At the LAK on r2SCAN geometries level, an In atom (bonded to 4 O and 1 H; to 4 O without the defect; 1.85 Å from the defect) at interstitial H (charge -1; as H on metal; nearest metals Zn at 1.7 Å, In at 1.9 Å, Ga at 3.1 Å, Ga at 3.4 Å and Zn at 3.4 Å) in amorphous InGaZnO4 with a low mass density of 5.53 g cm⁻³ (remark: such values missed their lab check, which had only other elements; a learned potential made the glass; usually not the lowest form at this charge) shows a QCC C_Q for In-115 of 133 MHz.